Calculated properties

ordered Sn₀.₅Ge₀.₅S₁.₅Se₀.₅ (C2/m, no. 12), neutral antisite S on the Ge sublattice (SGe), 24-atom cell, from the pure elements | r²SCAN (remark: doubtful: it includes the strain energy of another functional's geometry) | ΔE_f 2.1 eV
AlGaInP₃ (Cm, no. 8), neutral missing Al atom (VAl), 36-atom cell, from the pure elements | GGA-PBE | ΔE_f 4.9 eV
Sn₃TiS₇Te (R3m, no. 160), neutral missing S atom (VS) (site 3 of 3), 24-atom cell, from the pure elements | LDA | ΔE_f 1.6 eV
Co₃Ti₃Ge₂Si (P3, no. 143), neutral antisite Si on the Ge sublattice (SiGe) (next to 6 Co and 3 Ti), 27-atom cell, from the pure elements | r²SCAN (remark: doubtful: it includes the strain energy of another functional's geometry) | ΔE_f -0.7 eV
Hf2SSeTe2 (Cm), neutral S vacancy (site 1 of 2), 24-atom cell, from the pure elements | PET-MAD-S 1.6 (machine-learned potential) (remark: doubtful: it includes the strain energy of another functional's geometry) | ΔE_f 4.6 eV
ordered AlP₀.₅As₀.₅ (R3m, no. 160), neutral antisite P on the As sublattice (PAs), 52-atom cell, from the pure elements | GGA-PBEsol (remark: doubtful: it includes the strain energy of another functional's geometry) | ΔE_f -0.3 eV
ZrHf₂Se₆ (R3̄, no. 148), neutral native Zr interstitial (Zrᵢ), 36-atom cell, from the pure elements | r2SCAN+D3(BJ)-ATM (remark: doubtful: it includes the strain energy of another functional's geometry) | ΔE_f -1.2 eV
hexagonal diamond elemental silicon (P6₃/mmc, no. 194), neutral vacancy (VSi), 36-atom cell, from the pure elements | GGA-PBEsol | ΔE_f 3.3 eV; vs experiment: Si (Fd-3m): vacancy formation energy = 4 eV (high-purity bulk, sealed in hydrogen atmosphere)
ordered CdSn₀.₅Ge₀.₅O₃ (R3, no. 146), neutral missing Sn atom (VSn), 40-atom cell, from the pure elements | PET-OMat-S (machine-learned potential) | ΔE_f 8.8 eV
ordered Ge₀.₈₁₂₅Si₀.₁₈₇₅ (Cm, no. 8), neutral H interstitial defect (Hᵢ), 32-atom cell, Ge-rich | GGA-PBE | ΔE_f 1.1 eV
CsBC7 (Amm2), neutral B vacancy, 36-atom cell, from the pure elements | GGA-PBEsol | ΔE_f 6.8 eV
matlockite-type BaFI (P4/nmm), neutral I vacancy, 24-atom cell, from the pure elements | GGA-PBEsol | ΔE_f 3.7 eV
ordered In₀.₅Ga₀.₅BN₂ (I4̄, no. 82), neutral antisite In on the B sublattice (InB) (site 2 of 2), 32-atom cell, from the pure elements | GGA-PBE (remark: doubtful: it includes the strain energy of another functional's geometry) | ΔE_f 6.2 eV
BiLiCl₂Br₂ (Cmmm, no. 65), neutral missing Li atom (VLi), 24-atom cell, from the pure elements | MACE-MPA-0+D3(BJ) (machine-learned potential) | ΔE_f 3.7 eV
ordered Sc₀.₅Al₀.₅N (P4/mmm, no. 123), neutral missing N atom (VN) (next to 4 Al and 2 Sc), 32-atom cell, from the pure elements | r²SCAN | ΔE_f 3.7 eV
B12P6As3BiSb2 (Pm), neutral B vacancy (site 4 of 9), 24-atom cell, from the pure elements | r²SCAN | ΔE_f 1.4 eV
Al3PAs2 (P3m1), neutral As-on-P antisite, 24-atom cell, from the pure elements | WC | ΔE_f 0.3 eV
scandium orthoniobate (Pmc2₁, no. 26), neutral missing O atom (VO) (site 4 of 4), 24-atom cell, from the pure elements | MACE-MPA-0 (machine-learned potential) | ΔE_f 4.4 eV
Ga₃P₂As (P3m1, no. 156), neutral missing Ga atom (VGa) (next to 4 P), 24-atom cell, from the pure elements | PET-OMat-S (machine-learned potential) | ΔE_f 4.0 eV
ordered Sn₀.₃Si₀.₇ (Cm, no. 8), neutral missing Sn atom (VSn) (site 3 of 3), 30-atom cell, Sn-rich | optB86b-vdW (remark: doubtful: it includes the strain energy of another functional's geometry) | ΔE_f 2.1 eV
ordered Ga₀.₅Al₀.₅P (P3m1, no. 156), neutral missing Al atom (VAl), 36-atom cell, from the pure elements | WC (remark: doubtful: it includes the strain energy of another functional's geometry) | ΔE_f 4.9 eV
MgB₂TiO₆ (R3̄, no. 148), neutral antisite Mg on the Ti sublattice (MgTi), 40-atom cell, from the pure elements | SCAN (remark: doubtful: it includes the strain energy of another functional's geometry) | ΔE_f 6.2 eV
Al₃LuO₆ (R3, no. 146), neutral missing Al atom (VAl) (site 2 of 3), 40-atom cell, from the pure elements | GGA-PBE | ΔE_f 11.1 eV
SiGe2N4 (I-42d), neutral N interstitial, 28-atom cell, from the pure elements | LDA (remark: doubtful: it includes the strain energy of another functional's geometry) | ΔE_f 3.5 eV